amorphous Al2O3 with 7.2 OH groups/nm², C atom (bonded to 3 H and N; one of 10 alike) of intact adsorbed Ta(NMe2)5, θ = 0.45 nm⁻²
functional: HSE06 ΔSCF on r2SCAN+rVV10 geometries
remark: its lab check passed, but had no case like this; one small patch, and a learned potential made the glass; the surface is metastable, as it has a lower form; partly dissociated, with a bond stretched by over 18%; at best metastable, as a reacted form is lower; a bond of the surface opens
C 1s core-level binding energy (CLBE, from the surface's pre-adsorption vacuum level, aligned to one measured peak): 290.32 eV

α-aluminium trifluoride, point defect Ca_Al, chemical potentials referenced to the elemental phases
functional: hybrid DFT (HSE06)
remark: not checked against measurements
formation energy (E_F = E_g/2): 2.02 eV
thermodynamically stable charge state at E_F = E_VBM + E_g/2: -1 e
formation energy E_f of the defect with charge +1 for a Fermi level at the top of the valence band: 5.26 eV
formation energy E_f of the defect with charge 0 for a Fermi level at the top of the valence band: 6.05 eV
formation energy E_f of the defect with charge -1 for a Fermi level at the top of the valence band: 7.30 eV

bilayer of GaSe-type Ga2SeTe (Te-Ga-Ga-Se from the bottom) on ZrSe2 in AbC BaaB stacking, atomic planes listed from the bottom, A/B/C for anions, layers strained to share one in-plane unit cell
functional: DFT-LDA
remark: not checked against measurements; rough, as the gap is nearly or fully closed
E_v vs. top-surface vacuum level: -5.183 eV
energy of the conduction band bottom with the top-side vacuum level set to zero: -5.336 eV

(111) face of bare iridium, ordered monolayer of the carboxylic acid C5H10O2 (R-COOH → RCOO* + ½ H2, R = butyl), 2-molecule cell, 4.49 molecules/nm²
functional: BEEF-vdW on rev-vdW-DF2 geometries
remark: not checked against measurements; a thicker slab probably binds a little more strongly
per-molecule reaction energy ΔE_r (from the uncoated surface and gaseous reactant, ΔE_r < 0 favorable): -0.68 eV

CH3C(CH2)(CH3)N adsorbed on the Si-terminated TaSi2(10-12) surface precovered with 15.7 Si atoms/nm², periodic surface cell of 1.53 square nanometres
functional: RPBE//rev-vdW-DF2
remark: the same calculation in rev-vdW-DF2 missed its lab check on clean surfaces; the layer rearranges into a lower form than its reference; the layer has a lower arrangement that the search missed; the layer is metastable
ΔE_f (vs. CH4(g), NH3(g), H2(g)): 3.18 eV

wurtzite AlN (P63mc), Hg on Al's site, charge +1, spin 1, about Cs symmetry, nucleus: N with 3 Al at 1.89 to 1.92 Å and 1 Hg at 2.26 Å, with the most spin, mean of 2 alike
functional: r2SCAN on HSE06 geometries
remark: in a test radical the isotropic part was over 25% off the all-electron value
isotropic hyperfine parameter A_iso of ¹⁴N: 15.1 MHz
¹⁴N anisotropic hyperfine constant b (A∥ = a + 2b): 12.3 MHz

aqueous cleavage of the Ti-N bond of Ti(OH)3-NHTi(OH)3 (a cluster model of the oxidised surface of a nitride of Ti) by HF2⁻ with NH4⁺, 3 extra explicit H2O, [preassociated etchant] = 1 M, via initial coordination of the entering group to the metal
functional: ωB97M-V/SMD//B3LYP-D4
remark: this method missed its lab check; no saddle was found, so a constrained structure stands in for it; includes the metal's uptake of water; the metal may hold too few waters; forms with a further bridge, which can be much lower, were left out
Gibbs free energy of TS3 (Ti-N bond cleavage) relative to the separated reactants at 25 °C: -64.1 kJ/mol

two-layer stack of MgCl2 over GaS in parallel orientation with interlayer slip from AbbA BcA to AbbA CaB, atomic planes listed from the bottom, A/B/C for anions, layers strained to share one in-plane unit cell
functional: r2SCAN+rVV10
remark: not checked against measurements
ΔE_slide from AbbA BcA stacking: 10.84 meV per unit cell
sliding barrier per area (out of AbbA BcA stacking): 0.972 meV/Å²
sliding barrier starting from the AbbA CaB stacking configuration: 10.25 meV per unit cell